Computed values

dimerized Si(100) (2×1) with a single F chemisorbed on every dimer atom, one impact of a neutral 5 eV Cl atom, normal incidence, aimed 0.1 Å from the highest Si atom, on a line passing 0.59 Å from an F 1.5 Å above the top and 0.10 Å from an Si at the top, slab at 0 K, depths below the host's highest atom, negative above it / r2SCAN molecular dynamics (remark: one trajectory, not a mean) / projectile depth d(t = 1.3 fs): -4.70 angstrom / projectile depth d(t = 13.2 fs): -4.07 angstrom / projectile depth d(t = 25.4 fs): -3.44 angstrom / projectile depth d(t = 35.5 fs): -3.01 angstrom / projectile depth d(t = 42.6 fs): -2.80 angstrom / projectile depth d(t = 67.6 fs): -2.31 angstrom
GaN (0001) bearing three Cl atoms for each four Ga atoms of the top layer, one impact of a neutral 25 eV Xe atom, θ = 0° from the surface normal, impact parameter b = 1.42 Å (Cl, height 1.8 Å) and 0.16 Å (Ga, depth 0.1 Å), T_slab = 0 K, depth = 0 at the topmost host atom, negative above / r2SCAN molecular dynamics (remark: one trajectory, not a mean) / projectile depth d(t = 78.9 fs): -1.73 angstrom / projectile depth d(t = 87.4 fs): -1.49 angstrom / projectile depth d(t = 154.3 fs): -1.18 angstrom / projectile depth d(t = 275 fs): -2.71 angstrom / projectile depth d(t = 381.7 fs): -4.55 angstrom / projectile depth d(t = 440.6 fs): -5.78 angstrom
W(100) without adsorbates, one impact of a neutral 25 eV He atom, normal incidence, impact parameters 0.55 Å to top-layer W and 1.49 Å to W at depth 1.5 Å, slab at 0 K, depth measured from the topmost host atom, positive inward / r2SCAN molecular dynamics (remark: one trajectory, not a mean) / projectile depth d(t = 13.1 fs): -1.04 angstrom / projectile depth d(t = 17.1 fs): -1.45 angstrom / projectile depth d(t = 22.9 fs): -2.12 angstrom / projectile depth d(t = 28.7 fs): -2.83 angstrom / projectile depth d(t = 32.5 fs): -3.31 angstrom
chlorinated monoclinic HfO₂(1̄11) with 2.3 terminal and 6.9 bridging Cl per nm², one impact of a neutral 50 eV Ar atom, normal incidence, aimed at a point 0.1 Å from the middle of the widest gap between the top atoms, trajectory passing 0.14 Å from O 0.6 Å below the top and 1.89 Å from Hf 0.1 Å below the top, slab at 0 K, depth measured down from the host's highest atom, negative above it / r2SCAN molecular dynamics (remark: the slab is thin for this impact; one trajectory, not a mean) / projectile depth d(t = 0.8 fs): -4.82 angstrom / projectile depth d(t = 5 fs): -4.17 angstrom / projectile depth d(t = 9.2 fs): -3.52 angstrom / projectile depth d(t = 13.4 fs): -2.87 angstrom / projectile depth d(t = 17.7 fs): -2.22 angstrom / projectile depth d(t = 22.2 fs): -1.57 angstrom
Ru(0001) without adsorbates, one impact of a neutral 75 eV Ar atom, θ_i = 0° from the normal, aim point 0.1 Å off the topmost Ru, impact parameter b = 0.10 Å (top Ru) and 1.48 Å (Ru, 2.0 Å deep), T_slab = 0 K, depth = 0 at the topmost host atom, positive downward / r2SCAN molecular dynamics (remark: one trajectory, not a mean) / projectile depth d(t = 0.7 fs): -4.12 angstrom / projectile depth d(t = 4.1 fs): -3.47 angstrom / projectile depth d(t = 7.5 fs): -2.82 angstrom / projectile depth d(t = 10.9 fs): -2.17 angstrom / projectile depth d(t = 14.5 fs): -1.53 angstrom / projectile depth d(t = 17.8 fs): -1.11 angstrom
two-dimensional WS₂ monolayer, one impact of a neutral 15 eV Ar atom, perpendicular impact 0.1 Å from the topmost atom (S), trajectory 0.10 Å from S at the top and 1.73 Å from W at −1.6 Å relative to the top, substrate T = 0 K, depth referenced to the highest host atom, negative values above it / r2SCAN molecular dynamics (remark: one trajectory, not a mean) / projectile depth d(t = 1.3 fs): -3.74 angstrom / projectile depth d(t = 8.9 fs): -3.09 angstrom / projectile depth d(t = 16.7 fs): -2.44 angstrom / projectile depth d(t = 25.1 fs): -1.80 angstrom / projectile depth d(t = 29.4 fs): -1.56 angstrom / projectile depth d(t = 58.5 fs): -1.34 angstrom
bare p(2×2)-reconstructed Si₀.₅Ge₀.₅(100) surface with buckled dimers, one impact of a neutral 15 eV Ar atom, incident along the normal, aimed at a point 0.1 Å from the highest atom, which is Ge, on a line that passes 0.09 Å from Ge at the top and 1.84 Å from Ge 1.7 Å below the top, slab at 0 K, at the moment of the greatest force on the projectile / r2SCAN molecular dynamics (remark: the slab is thin for this impact; one trajectory, not a mean) / depth of the incident particle beneath the highest host atom (negative when above): -1.48 angstrom
two-dimensional WSe₂ monolayer, one impact of a neutral 50 eV Ar atom, normally incident on a substrate at 0 K, aimed 0.1 Å off the center of the widest hollow among the outermost atoms, along a line 1.81 and 1.94 Å from two top-layer selenium atoms, depths from the outermost substrate atom, negative on the vacuum side / r2SCAN molecular dynamics (remark: one trajectory, not a mean) / projectile depth d(t = 23 fs): -0.19 angstrom / projectile depth d(t = 28.7 fs): 0.46 angstrom / projectile depth d(t = 40.7 fs): 1.75 angstrom / projectile depth d(t = 61.7 fs): 3.69 angstrom / projectile depth d(t = 80.5 fs): 5.65 angstrom / projectile depth d(t = 92.2 fs): 6.95 angstrom